When As_N (3-fold site) in iron tetranitride in P-1, #2 (1/28 substitution) is calculated with r2SCAN+rVV10, the DOS within ~0.4 eV of E_F is 0.202 states/eV per atom, the near-E_F spin polarization is 7.33 %, the net μ_spin per cell is 0.179 μB and the max. atomic spin moment m_s is 0.483 μB.
When ZnPbAsSb in I212121, #24 is calculated with vdW-DF2, the DOS within ~0.4 eV of E_F is 0.322 states/eV per atom.
We ran LAK on P_C (site 1 of 2) in Nb4GaC3 in P63/mmc, #194 (16.7% P-doped) and found that its DOS within ~0.4 eV of E_F is 0.404 states/eV per atom.
When Ti_Nb (14-fold site) in Nb3N in Pnma, #62 (1/24 substitution) is calculated with PBEsol, the DOS within ~0.4 eV of E_F is 0.561 states/eV per atom.
When v_Si[0] (site 2 of 2) in BaSrMg2Si2 in P4mm, #99 (24 atoms per supercell) is calculated with PBEsol, the DOS within ~0.4 eV of E_F is 0.410 states/eV per atom.
We ran LDA on platinum sesquisulfide in R-3m, #166 and found that its DOS within ~0.4 eV of E_F is 0.252 states/eV per atom.
We ran PBEsol on Al_Fe (15-fold site) in Fe5Si3 in P63/mcm, #193 (1/20 substitution) and found that its DOS within ~0.4 eV of E_F is 0.843 states/eV per atom, its near-E_F spin polarization is -29.27 % and its max. atomic spin moment m_s is 1.773 μB.
When ZrNb2P in Cmcm, #63 is calculated with HSE06, the DOS within ~0.4 eV of E_F is 0.344 states/eV per atom.
When Hf_Nb in L12 NbRu3 in Pm-3m, #221 (1/8 substitution) is calculated with AM05, the DOS within ~0.4 eV of E_F is 1.151 states/eV per atom.
We ran PBEsol on Si_Cu[0] (site 1 of 3) in Sr2NiCu3Si2 in P3m1, #156 (32 atoms per supercell) and found that its DOS within ~0.4 eV of E_F is 0.422 states/eV per atom.
When v_La[0] in MgLaNi2Si2 in P-3m1, #164 (24 atoms per supercell) is calculated with HISS, the DOS within ~0.4 eV of E_F is 0.404 states/eV per atom.
When Ag substituting for Ir in SrIr2Ge2 in I4/mmm (1 in 10) is calculated with r2SCAN+SOC, the DOS within ~0.4 eV of E_F is 0.364 states/eV per atom.